DFT results

Crystal  Space group  Case  Theory  Remark  log10 of the vacancy concentration per host atom required to trap 50% of the O at 100 °C  log10 of the vacancy concentration per host atom required to trap 50% of the O at 400 °C  log10 of the vacancy concentration per host atom required to trap 50% of the O at 800 °C
N2 Ta1 Ti1  I4₁/amd  O bound to the Ti vacancy  DFT (r2SCAN)  not checked against measurements; the real crystal is probably full of vacancies, unlike this ideal one  -11.5  -6.8  -4.7
Ru1 Ti1  Pm3̄m  O bound to the Ti vacancy  r2SCAN+rVV10 on rescaled r2SCAN geometries  not checked against measurements  -19.0  -10.9  -7.2